First-principles data

Calculations on an O atom (bonded to 2 Ga and 1 Zn; 3.33 Å from the defect) at interstitial H (charge -1; as a hydroxyl; nearest metals Zn at 2.6 Å, In at 2.8 Å, Ga at 2.9 Å, Ga at 2.9 Å and In at 3.1 Å) in low-density non-crystalline InGaZnO4 (mass density 5.53 g/cm³) with LAK on r2SCAN geometries (remark: such values missed their lab check; a learned potential made the glass; it may ionize in a larger cell; metals trap two of the electrons, and in HSE06 such forms are almost never as stable as charge +1) yield a C_Q (e²qQ/h) of ¹⁷O of 4.47 MHz. Calculations on a surface Si atom (bonded to F and 3 O, and to N of the adsorbate; 1.2 Å below the adsorbate-free surface's top heavy atom) beside intact adsorbed HNMe2 on F-terminated α-cristobalite SiO2(101) (4.9 F/nm²) (surface concentration Γ = 0.61 nm⁻²) with HSE06 ΔSCF on r2SCAN+rVV10 geometries (remark: its lab check passed, but had no case like this) yield a Si 2p3/2 core ionization energy (relative to the vacuum level of the surface with no adsorbate, calibrated using one experimental peak) of 109.75 eV and a Si 2p3/2 binding energy shift relative to the substrate peak of -0.09 eV. With LAK on r2SCAN geometries, we obtain for P63mc GaN containing 2.7×10²¹ cm⁻³ of Be_Ga substitutional defects (6.25% of Ga sites) (neutral dopants in a periodic supercell, undoped r2SCAN lattice parameters, without SOC) (remark: not checked against measurements) a ratio of doped to pristine band group velocity at the Fermi level, with supercell folding corrected for of 0.95, a spectral weight of the band crossing E_F after unfolding of 77 %, a Be-derived fraction of the band at the Fermi level E_F of 1.4 % and a fraction of the band on the replaced host atom prior to doping, at the Fermi surface of 1.5 %. Calculations on an F atom (bonded to Mo; F-Mo 1.84 Å; one of 2 alike) of intact adsorbed MoF6 on bare Ir(111) slab (surface concentration Γ = 0.98 nm⁻²) with PBEsol ΔSCF on r2SCAN+rVV10 geometries (remark: its lab check passed, but had no case like this; partly dissociated, with a bond stretched by over 18%) yield a F 1s BE (vs. E_F, one-point calibration to experiment) of 683.47 eV. Calculations on the reaction WBr5* + Si* → WBr4* + SiBr* on Si-terminated tetragonal WSi2(112) with RPBE//rev-vdW-DF2 (remark: this method puts whole depositions too far uphill; the surface itself rearranges) yield a reaction energy with each species adsorbed separately of -0.06 eV. Calculations on a vacancy of N in wurtzite AlN (P63mc) (charge -2, spin 1/2, about Cs symmetry, nucleus: N with 4 Al at 1.86 to 1.95 Å, 3.51 Å from the atom with the most spin, mean of 2 alike) with HSE06 hybrid DFT yield a smallest-magnitude principal value of the ¹⁴N hyperfine tensor of 24.6 MHz, a nitrogen-14 hyperfine interaction tensor eigenvalue with the middle absolute value of 24.7 MHz, a ¹⁴N HFC tensor principal value of greatest magnitude of 31.7 MHz and a core contribution to A_iso(¹⁴N) of -1.84 MHz. With RPBE//rev-vdW-DF2, we obtain for MoOCl4 on the (110) surface of molybdenum (remark: the same calculation in rev-vdW-DF2 missed its lab check; some starts fell apart, so it may be short-lived) a binding energy to the surface (negative if bound) of -3.88 eV and a formation energy ΔE_f with respect to solid molybdenum and gaseous HCl, H2O and H2 of -4.56 eV. With optB88-vdW//r2SCAN+rVV10, we obtain for a full inhibitor layer of pyridine (bound by pyridine → C5H4N* + ½ H2) on bare Pt(111) (1.67 nm² cell, 4.2 molecules per nm²) (remark: r2SCAN+rVV10 missed its lab check on layers' densities and losses) a reaction energy per molecule, averaged over the layer of -1.08 eV and a reaction energy for re-adsorption of the most weakly bound molecule of -0.80 eV. Calculations on Pca2₁ ZrO2 with 6.25% Sc on cation sites, compensated by vacancies on 1.56% of O sites ((001)-oriented film at -2% epitaxial strain, biaxial, one Zr30Sc2O63 special quasirandom structure, uniform switching in which polar layers become spacers and vice versa) with r2SCAN+rVV10 (remark: this method missed its lab check; real films switch at far lower fields) yield an E_c,int from the path's maximum slope, forward direction of 8.7 MV/cm and a backward intrinsic coercive field (maximum-slope estimate from the switching path) of 7.2 MV/cm. Calculations on the reaction Al(C2H5)2(MeCp)* → Al(C2H5)2* + (MeCp)* on Al/Sc-terminated Al3Sc(111) with optB88-vdW//rev-vdW-DF2 (remark: the same calculation in rev-vdW-DF2 missed its lab check) yield a forward barrier E_a,fwd, referenced to the adsorbed reactant of 0.15 eV and an apparent activation barrier, referenced to the gas-phase reactant of -1.60 eV. With r2SCAN meta-GGA, we obtain for an antimony dopant on a titanium site (Sb_Ti) in ordered PbZr0.5Ti0.5O3 (R3m, rhombohedral) (remark: this charge state isn't settled) a Bader charge of the Sb atom in charge state +1 of 3.15 e and a Bader charge of the Sb atom in charge state -1 of 2.07 e. Calculations on the reaction Si-H* + BuSH → Si-SBu* + H2 (BuSH = butanethiol) on hydrogen-terminated 4H-SiC(0001) surface with one H bonded to each topmost Si (0.98 nm² of surface per supercell) with rev-vdW-DF2//r2SCAN+rVV10 (remark: not checked against measurements; on the hexagonally stacked one of this polytype's two terraces) yield a reaction energy from the separated reactants to the adsorbed products of -0.54 eV, a reaction energy from the separated reactants to the separated products of -0.49 eV and a reaction energy for desorption of the gaseous product of 0.05 eV. Calculations on BH3 adsorbed on TiN(111), with a full layer of NH in the places of the next N (coverage 1.08 per nm², intact) with r2SCAN+rVV10 (remark: not checked against measurements; an idealized termination; counts from the monomer, though the vapour can be largely dimers; a bond of the surface opens) yield a ΔE_ads (negative means binding) of -1.35 eV. Calculations on the gas-phase dissociation Ru(tBu-dad)⁺ → Ru⁺ + tBu-dad (tBu-dad: 1,4-di-tert-butyl-1,4-diazabutadiene) with ωB97M-V//ωB97X-D3(BJ) (remark: not checked against measurements; far from the other functionals; an atom's spin-orbit lowering may be too small) yield a D(0 K) of 4.01 eV. With DD-PBE0 on r2SCAN geometries, we obtain for copper interstitial in amorphous LaAlO3 (electron chemical potential at midgap) (remark: not checked against measurements; a learned potential made the glass) a lowest-energy charge state of 1 e. Calculations on the rupture of the Si–N linkage of Si(OH)3-NHSiH3, a molecular model of silicon nitride, by F⁻ together with NH4⁺ in aqueous medium (3 extra explicit H2O, [preassociated etchant] = 1 M, associative mechanism) with LC-ωPBE-D3(BJ)/SMD//B3LYP-D4 (remark: this method missed its lab check; ωB97M-V's Si-N barriers are far below those from measured etch rates) yield a largest free energy barrier at 25 °C measured from the reactants or any preceding minimum of 43.4 kJ mol⁻¹ and a log10 of the per-bond transition state theory rate in s⁻¹ at 25 °C with 1 M preformed etchant complex of 5.2.